DFT (r2SCAN) run on amorphous In-Ga-Zn oxide (In:Ga:Zn = 3:2:1), O atom (bonded to 2 In and 2 Ga; 2.51 Å from the defect) at an O vacancy holding one H (charge -1; as H on metal; the missing O was bonded to 2 In and 1 Ga; nearest metals Ga at 1.9 Å, In at 2.3 Å, In at 2.3 Å, In at 3.3 Å and In at 3.5 Å) (remark: not checked against measurements; a learned potential made the glass; it may ionize in a larger cell; metals trap two of the electrons, and in HSE06 such forms are almost never as stable as charge +1; without the cell's charged background, about 0.2 eV higher per unit of positive charge; with the core hole its sign may differ) finished: initial-state O 1s core-level shift (CLS) from the mean O binding energy in the defect-free film = -0.13 eV, defect-induced initial-state shift in the O 1s binding energy of the same atom = 0.06 eV
DFT (r2SCAN) run on amorphous In-Zn mixed oxide with a molar In-to-Zn ratio of 1:5, O atom (bonded to 4 Zn; 3.60 Å from the defect) at interstitial H (charge +1; as a hydroxyl; nearest metals Zn at 2.3 Å, Zn at 2.4 Å, Zn at 2.5 Å, Zn at 2.5 Å and Zn at 2.8 Å) (remark: not checked against measurements; a learned potential made the glass; without the cell's charged background, about 0.2 eV higher per unit of positive charge; with the core hole its sign may differ) finished: initial-state O 1s core-level shift (CLS) from the mean O binding energy in the defect-free film = 0.60 eV, defect-induced initial-state shift in the O 1s binding energy of the same atom = 0.16 eV
DFT (r2SCAN) run on amorphous InGaZnO4, O atom (bonded to 3 In and 1 Zn; 2.83 Å from the defect) at an O vacancy holding one H (charge -1; as H on metal; the missing O was bonded to 2 In and 2 Zn; nearest metals Zn at 1.8 Å, Zn at 2.0 Å, In at 2.1 Å, In at 2.6 Å and Zn at 3.8 Å) (remark: not checked against measurements; a learned potential made the glass; it may ionize in a larger cell; metals trap two of the electrons, and in HSE06 such forms are almost never as stable as charge +1; without the cell's charged background, about 0.2 eV higher per unit of positive charge; with the core hole its sign may differ) finished: initial-state O 1s core-level shift (CLS) from the mean O binding energy in the defect-free film = -0.14 eV, defect-induced initial-state shift in the O 1s binding energy of the same atom = 0.35 eV
DFT (r2SCAN) run on amorphous In-Zn mixed oxide with a molar In-to-Zn ratio of 2:1, O atom (bonded to 4 In; 3.50 Å from the defect) at interstitial H (charge -1; as H on metal; nearest metals In at 1.9 Å, In at 2.0 Å, Zn at 2.5 Å, Zn at 2.8 Å and In at 3.0 Å) (remark: not checked against measurements; a learned potential made the glass; usually not the lowest form at this charge; without the cell's charged background, about 0.2 eV higher per unit of positive charge; with the core hole its sign may differ) finished: initial-state O 1s core-level shift (CLS) from the mean O binding energy in the defect-free film = 0.42 eV, defect-induced initial-state shift in the O 1s binding energy of the same atom = -0.10 eV
DFT (r2SCAN) run on amorphous In-Ga-Zn oxide (In:Ga:Zn = 1:2:1), O atom (bonded to 2 In and 1 Zn; 2.53 Å from the defect) at interstitial H (charge +1; as a hydroxyl; nearest metals Zn at 2.4 Å, Ga at 2.4 Å, In at 2.6 Å, In at 2.6 Å and In at 2.7 Å) (remark: not checked against measurements; a learned potential made the glass; without the cell's charged background, about 0.2 eV higher per unit of positive charge; with the core hole its sign may differ) finished: initial-state O 1s core-level shift (CLS) from the mean O binding energy in the defect-free film = -0.52 eV, defect-induced initial-state shift in the O 1s binding energy of the same atom = 0.13 eV
DFT (r2SCAN) run on amorphous In-Ga-Zn oxide (In:Ga:Zn = 2:1:2), O atom (bonded to 1 In and 3 Zn; 3.10 Å from the defect) at interstitial H (charge -1; as a hydroxyl; nearest metals In at 2.6 Å, In at 2.6 Å, Zn at 2.8 Å, In at 2.9 Å and Zn at 3.1 Å) (remark: not checked against measurements; a learned potential made the glass; it may ionize in a larger cell; metals trap two of the electrons, and in HSE06 such forms are almost never as stable as charge +1; without the cell's charged background, about 0.2 eV higher per unit of positive charge; with the core hole its sign may differ) finished: initial-state O 1s core-level shift (CLS) from the mean O binding energy in the defect-free film = -0.25 eV, defect-induced initial-state shift in the O 1s binding energy of the same atom = 0.03 eV
DFT (r2SCAN) run on a-InGaZnO (In:Ga:Zn = 10:1:1), O atom (neighbours In at 2.04 Å (which has 5 O), In at 2.07 Å (5 O), In at 2.15 Å (6 O); 2.74 Å from the defect) at an O vacancy holding one H (charge -1; as H on metal; the missing O was bonded to 3 In and 1 Zn; nearest metals In at 2.1 Å, In at 2.1 Å, Zn at 2.2 Å, In at 2.6 Å and Zn at 3.7 Å) (remark: not checked against measurements; a learned potential made the glass; it may ionize in a larger cell; metals trap two of the electrons, and in HSE06 such forms are almost never as stable as charge +1; without the cell's charged background, about 0.2 eV higher per unit of positive charge; with the core hole its sign may differ) finished: initial-state O 1s core-level shift (CLS) from the mean O binding energy in the defect-free film = -0.32 eV, defect-induced initial-state shift in the O 1s binding energy of the same atom = -0.96 eV
DFT (r2SCAN) run on a-InGaZnO (In:Ga:Zn = 5:1:3), O atom (bonded to 3 In and 1 Zn; to 2 In and 1 Zn without the defect; 2.82 Å from the defect) at an O vacancy holding two H (charge +2; as one H on metal and a hydroxyl; the missing O was bonded to 2 In and 2 Zn; nearest metals In at 1.9 Å, Zn at 2.1 Å, Zn at 2.2 Å, In at 2.6 Å and Zn at 3.7 Å) (remark: not checked against measurements; a learned potential made the glass; without the cell's charged background, about 0.2 eV higher per unit of positive charge; with the core hole its sign may differ) finished: initial-state O 1s core-level shift (CLS) from the mean O binding energy in the defect-free film = 0.36 eV, defect-induced initial-state shift in the O 1s binding energy of the same atom = 0.39 eV